LAK on r2SCAN geometries predicts that the metal atom (of those within 4 Å) whose 1s level changes most at interstitial H (charge +1) in low-density amorphous InGaZnO$_4$ (5.53 g/cm³) (remark: such values missed their lab check; a learned potential made the glass; some sites aren't minima in HSE06; some sites include a lasting rearrangement of the glass) has a size of the quadrupole coupling C_Q of ⁶⁷Zn (mean over 13 sites where that is Zn) of 27.7 MHz, a size of the quadrupole coupling C_Q of ⁶⁷Zn (lowest of 13 sites where that is Zn) of 10.9 MHz, a size of the quadrupole coupling C_Q of ⁶⁷Zn (highest of 13 sites where that is Zn) of 56.7 MHz and a scatter (1σ) of the size of the quadrupole coupling C_Q of ⁶⁷Zn (over 13 sites where that is Zn) of 11.7 MHz. LAK on r2SCAN geometries predicts that the nearest metal to an H on metal at interstitial H (charge -1) in amorphous In-Zn-O with In:Zn = 5:1 (remark: such values missed their lab check; a learned potential made the glass; some sites include a lasting rearrangement of the glass; most sites probably have a lower form) has a size of the quadrupole coupling C_Q of ⁶⁷Zn (mean over 5 sites where that is Zn) of 16.2 MHz, a size of the quadrupole coupling C_Q of ⁶⁷Zn (lowest of 5 sites where that is Zn) of 12.4 MHz, a size of the quadrupole coupling C_Q of ⁶⁷Zn (highest of 5 sites where that is Zn) of 19.6 MHz and a scatter (1σ) of the size of the quadrupole coupling C_Q of ⁶⁷Zn (over 5 sites where that is Zn) of 3.1 MHz. HSE06 on r2SCAN geometries predicts that the nearest metal to an H on metal at an O vacancy holding one H (charge -1; with two electrons trapped on metals) in amorphous In-Ga-Zn oxide (In:Ga:Zn = 4:1:1) (remark: such values missed their lab check; a learned potential made the glass; most sites may ionize in a larger cell; some sites include a lasting rearrangement of the glass; most sites are probably less stable than at charge +1) has a size of the quadrupole coupling C_Q of ⁶⁷Zn (mean over 6 sites where that is Zn) of 23.9 MHz, a size of the quadrupole coupling C_Q of ⁶⁷Zn (lowest of 6 sites where that is Zn) of 19.0 MHz, a size of the quadrupole coupling C_Q of ⁶⁷Zn (highest of 6 sites where that is Zn) of 32.8 MHz and a scatter (1σ) of the size of the quadrupole coupling C_Q of ⁶⁷Zn (over 6 sites where that is Zn) of 5.1 MHz. r2SCAN gives a metal with a share of the trapped electrons at an O vacancy (charge 0) in a-In–Ga–Zn–O with cation ratio In:Ga:Zn = 1:4:1 (remark: such values missed their lab check; a learned potential made the glass; some sites include a lasting rearrangement of the glass) a size of the quadrupole coupling C_Q of ⁶⁷Zn (mean over 4 sites where that is Zn) of 26.3 MHz, a size of the quadrupole coupling C_Q of ⁶⁷Zn (lowest of 4 sites where that is Zn) of 14.3 MHz, a size of the quadrupole coupling C_Q of ⁶⁷Zn (highest of 4 sites where that is Zn) of 43.2 MHz, a scatter (1σ) of the size of the quadrupole coupling C_Q of ⁶⁷Zn (over 4 sites where that is Zn) of 14.3 MHz, a size of the quadrupole coupling C_Q of ⁷¹Ga (mean over 44 sites where that is Ga) of 20.9 MHz and a size of the quadrupole coupling C_Q of ⁷¹Ga (lowest of 44 sites where that is Ga) of 6.1 MHz.